crystal & symmetry & method & net magnetization [Bohr magnetons per atom] \\
\hline
Ba2YRuO6 & Fm-3m & DFT-r2SCAN & 0.00 \\
Al$_{5}$VTi$_{6}$ & P2/m & DFT-r2SCAN & 0.00 \\